Calculated properties

InAlP2 in P-4m2, Be-for-In substitution by DD-RSH-CAM → closest beryllium–phosphorus distance, charge state -1 2.25 angstrom, distance of the Be atom from the lattice site, charge -1 0.01 angstrom